compound  space group  system  theory  remark  result
ordered AgTe0.5S1.5  Cc  F replacing S, site 4a at 0.26 0.46 0.68  r2SCAN with HSE06 band edges  -  (+/−) charge transition level above the VBM 1.25 eV; (+/−) charge transition level below the CBM 1.02 eV
Mo2O9SbY  C2/c  H interstitial  r2SCAN with HSE06 band edges  -  (+/0) charge transition level above the VBM 2.81 eV; (+/0) charge transition level below the CBM 1.42 eV; (0/−) charge transition level above the VBM 3.20 eV; (0/−) charge transition level below the CBM 1.03 eV
C2GaTa3  P63/mmc  -  DFT (r2SCAN)  -  V/N 13.1 A^3/atom
farringtonite magnesium phosphate  -  (010) facet, a half layer of Mg termination above O, from the bulk band edges  DFT (r2SCAN)  -  ionization potential (IP) 6.81 eV
CsCl-type CdGd  -  (110) facet, CdGd termination above CdGd  DFT (r2SCAN)  -  work function Φ 3.49 eV
As4Ca3In2  Pnnm  Sn replacing In  r2SCAN+rVV10 with HSE06 band edges  -  N_unpaired (q = +1) 0.00; N_unpaired (q = 0) 1
kagome FeSn  P6/mmm  neutral Sn vacancy, site 2d at 1/3 2/3 0.5, Sn-rich  DFT (r2SCAN)  ends as Fe on Sn's site beside a vacancy of Fe  defect formation energy (no ionic relaxation) 2.18 eV; change in total magnetization 0.9 Bohr magnetons
IGZO  P2/m  Ca_i migration, ordered crystalline, doubly positive  hybrid DFT (HSE06)  -  E_mig along [0 1 0] 1.44 eV
monoclinic zirconia  P21/c  pair made of a missing O atom and Sc replacing Zr  hybrid DFT (HSE06)  at or just beyond a band edge in HSE06  (−/2−) charge transition level above the VBM 5.20 eV; (−/2−) charge transition level below the CBM 0.01 eV
Al2(CN2)3  R-3c  S on N's site  r2SCAN with HSE06 band edges  -  ZPL position for hole capture by a center of charge -1 2.49 eV; reorganisation energy λ for hole capture by a centre of charge -1 1.44 eV; avg. phonon energy (h⁺ capture at q = -1) 51 meV; Huang–Rhys factor (lower bound) for hole capture in the -1 charge state 28.3; classical NMP hole-capture barrier (initial charge state -1) 0.19 eV; emission maximum assuming radiative hole capture by a center of charge -1 1.05 eV
c-silicon  -  pair made of a Sn substitutional and an Al substitutional  DFT (r2SCAN)  Al_Si–Sn_Si(0) may not be converged  (0/−) charge transition level above the VBM 0.13 eV
Mn2S4Zn  Fd-3m  (110) facet, S termination above Mn  DFT (r2SCAN)  -  work function Φ 5.51 eV